formula  symmetry  system  method  remark  substitution energy [eV]
scandium indium bismuth oxide (Sc$_4$InBiO)  P2$_1$/m  substitutional Mo impurity at the Sc site ($\mathrm{Mo_{Sc}}$) (site 1 of 3), 1-in-16 replacement  r2SCAN  doubtful: the cells may be in different spin or electronic states, so their differences needn't come from the stated change  2.71